Calculated properties

PtNi5 in P-6m2, -1.5% biaxial strain in the (0001) plane / DFT-HSE06 (remark: doubtful) / volume 12 Å³/atom
MgZn4SeTe4 in Imm2, -1.2% uniaxial strain along [001] / DFT-r2SCAN / lowest optical phonon at the zone centre (negative if imaginary) 39.14 cm⁻¹ / mean electronic relative permittivity 6.950 / long-wavelength refractive index (mean over directions) 2.636
Cu4PtTi in F-43m, no. 216 / PET-OMat-S (machine-learned potential) / formation energy -0.3 eV/atom
HgCd4SSe4 in Imm2 / DFT-PBEsol (remark: without LO-TO splitting) / highest zone-center phonon 251 cm-1